Calculated properties

At the GW (G₀W₀@PBE) level, Ga2AlAs3 (I-4m2, tetragonal) (-2.4% biaxial strain in the (001) plane) shows a computed E_g (direct) of 1.911 eV.
At the DD-RSH-CAM level, C7H16F3NO3S (P-1, triclinic) (at 1 GPa) shows a computed E_g (direct) of 11.58 eV.